First-principles data

LDA gives monoclinic ordered BiSe1.75S0.25 (space group Cm, no. 8) a computed band gap of 0.64 eV.

HSE06 predicts that the (11-20) surface of LaFe (space group R-3m) (3.9 Å film) (remark: doubtful: it includes the strain energy of another functional's geometry) has an E_surf of 0.89 J m⁻².

PBEsol predicts that Hg substituting for In (next to 4 Hf, 4 In and 4 Mg) in tetragonal MgHf2In3 (space group P4/mmm, no. 123) (8.33% Hg) has an electronic DOS in a window of about ±0.4 eV centered on the Fermi energy of 0.515 states/eV per atom.

HSE06 predicts that the (1 0 0) face of tetragonal CaCuAl (space group I4/mmm, no. 139) (6.5 Å film) has a computed band gap of 0.00 eV.

mTASK predicts that the (1 1 0) face of half-Heusler ZrPdGe (space group F-43m, no. 216) (8.6 Å film) has a computed minimum vertical band gap of 0.344 eV.

PBEsol predicts that neutral Li on the Y site in monoclinic Li2LaYTe4 (space group P2/m, no. 10) (32-atom cell, from the pure elements) has an E_form of 3.70 eV.

MS0 predicts that a neutral missing F atom (next to 1 Al) in triclinic H2PbAlO2F3 (space group P-1, no. 2) (36-atom cell) has a net μ_spin per cell of 0.999 μ_B and a highest spin magnetic moment among all atomic sites of 0.210 μ_B.

HSE06 predicts that monoclinic Hf6C3O2 (space group C2/m, no. 12) has a volume per atom of 13.2 Å3/atom.

r²SCAN predicts that the (0 1 0) face of MoPt2-type WPt2 (3.9 Å film) has an E_surf of 2.75 J m⁻².

HSE06 gives a neutral missing O atom (2-fold site) in a sheet of CuSO4 (24-atom cell, from the pure elements) (remark: doubtful: it includes the strain energy of another functional's geometry) an E_form of 2.70 eV.

PBEsol predicts that Sn substituting for Al in MgY2Al (space group P4/mmm) (1 in 8) has an electronic DOS in a window of about ±0.4 eV centered on the Fermi energy of 0.698 states/eV per atom.

PBEsol predicts that triclinic ordered Fe3Al1.5In0.5Si3 (space group P1, no. 1) has a ΔEf of -0.49 eV/atom.

revTPSS gives Au substituting for Co (6-fold site) in Hf4Co7Si6 (space group Im-3m) (1 in 14) an electronic DOS in a window of about ±0.4 eV centered on the Fermi energy of 0.576 states/eV per atom.

r²SCAN gives the (1 1 0) face of tetragonal CaLa4Zn5 (space group P4/mmm, no. 123) (5.2 Å film) a work function of 2.81 eV.

r²SCAN predicts that neutral Si on the Ni site in cubic Ca3Ni4Si4 (space group I-43m, no. 217) (33-atom cell) has an electronic DOS in a window of about ±0.4 eV centered on the Fermi energy of 0.443 states/eV per atom.

WC predicts that a neutral missing Sb atom (site 4 of 4) in triclinic ordered In0.625Ga0.375As0.5Sb0.5 (space group P1, no. 1) (32-atom cell, from the pure elements) (remark: doubtful: it includes the strain energy of another functional's geometry) has an E_form of 1.86 eV.

r²SCAN predicts that As substituting for Te (5-fold site) in orthorhombic Na2PtTe2 (space group Cmc2_1, no. 36) (1 in 12) has a computed largest gap near EF of 0.322 eV and a computed ε(lowest unoccupied) − ε(highest occupied) of 0.185 eV.

sX-LDA predicts that a neutral missing Sc atom (site 1 of 2) in monoclinic ordered ScTa0.5Nb0.5O4 (space group C2, no. 5) (24-atom cell) (remark: doubtful) has a computed largest gap near EF of 1.597 eV.

PBEsol gives the (1 0 0) face of γ-TeO2 (10.7 Å film) an electron affinity χ of 3.72 eV.

PBEsol gives tetragonal ScCoAl5 (space group P4/mmm, no. 123) an electronic DOS in a window of about ±0.4 eV centered on the Fermi energy of 0.335 states/eV per atom.

LDA predicts that the (0 0 1) face of tetragonal VPd (space group P4/nmm, no. 129) (17.8 Å film) has a computed band gap of 0.00 eV.

HSE06 gives the (1 0 0) face of tetragonal ordered CdSn0.5Si0.5P2 (space group I-4, no. 82) (5.8 Å film) a ⟨dNN⟩ of 2.361 angstrom, an extent of the slab's atomic coordinates along the surface normal of 5.361 angstrom and a shortest interatomic distance of 2.238 angstrom.

r²SCAN gives trigonal Pd2CuIn (space group P3m1, no. 156) an electronic DOS in a window of about ±0.4 eV centered on the Fermi energy of 0.504 states/eV per atom.

HSE06 gives the (11-20) face of rhombohedral Cu7Al (space group R-3m, no. 166) (3.9 Å film) a work function of 4.40 eV.